Crystal  System  Functional  Remark  Segregation energy at the most stable site, relative to a substitutional site in bulk Ru (negative = favorable segregation) [eV]
yttrium at the (10-11)[1-210] symmetric tilt grain boundary in hcp ruthenium  areal solute density 1/0.66 nm⁻²  GGA-PBEsol  the same calculation in r2SCAN missed its lab check  -0.79